DFT results

formula, symmetry, case, method, remark, ⁵¹V principal hyperfine parameter A_ii closest to zero [MHz], principal ⁵¹V hyperfine coupling constant of intermediate magnitude [MHz], largest-magnitude principal value of the ⁵¹V hyperfine tensor [MHz], core-polarization contribution to the isotropic ⁵¹V hyperfine coupling constant [MHz]
4H-SiC, P63mc, "F on C's site next to vanadium (V, which isn't a vacancy) on Si's site, 4H polytype, charge +3, spin 1/2, on the quasi-cubic site of C and the quasi-cubic site of Si, about C1 symmetry, nucleus: V with 4 C at 1.89 to 2.18 Å and 3 Si at 2.56 to 2.62 Å, part of the defect and with the most spin", hybrid DFT (HSE06), "transition-metal guests' couplings missed their lab check; the orbital term is left out, and may be large", 17.3, -54.2, -288, -238